Within r2SCAN meta-GGA, O on Si's site at the 90° Shockley partial in Si in Fd-3m (Burgers vector 1/6⟨112⟩, line along ⟨110⟩, glide plane (111), core structure: glide set, with the double-period reconstruction, one defect per 15.4 Å of line) is found to have a nearest-neighbor distance of O in bulk, q = 0 of 1.69 angstrom, a Löwdin atomic charge on O in the bulk (q = 0) of -0.78 e and a V_rel in bulk (charge state 0) of -13.0 Å³.

Interstitial O at the B core of the 30° Shockley partial in cubic boron arsenide in #216 (Burgers vector 1/6⟨112⟩, line along ⟨110⟩, glide plane (111), core structure: glide set, with its core atoms paired along the line, one defect per 13.5 Å of line) was studied in r2SCAN meta-GGA, where its nearest-neighbor distance of O in bulk, q = 0 equals 1.38 angstrom, its Löwdin atomic charge on O in the bulk (q = 0) equals -0.59 e and its V_rel in bulk (charge state 0) equals 12.5 Å³.

O on C's site at the C core of the Frank partial of vacancy type in SiC in P63mc (4H polytype, Burgers vector 1/4[0001], line along ⟨11-20⟩, fault plane (0001), lowest core structure found, one defect per 12.3 Å of line) was studied in r2SCAN meta-GGA, where its nearest-neighbor distance of O in bulk, q = +2 equals 2.00 angstrom and its Löwdin atomic charge on O in the bulk (q = +2) equals -0.68 e.

Within r2SCAN meta-GGA, interstitial O at the Ga core of the 30° Shockley partial in cubic gallium antimonide in #216 (Burgers vector 1/6⟨112⟩, line along ⟨110⟩, glide plane (111), core structure: glide set, with its core atoms paired along the line, one defect per 17.3 Å of line) is found to have a distance between O and its closest neighboring atom at the core, charge 0 of 1.79 angstrom, a Loewdin partial charge of the oxygen atom at the dislocation core, for overall defect charge 0 of -0.78 e, a distance from the dislocation core center to the most stable site, q = 0 of 0.2 angstrom and a percentage excess in Voronoi volume, in the pristine core, at its preferred site in charge state 0 of 1.8 %.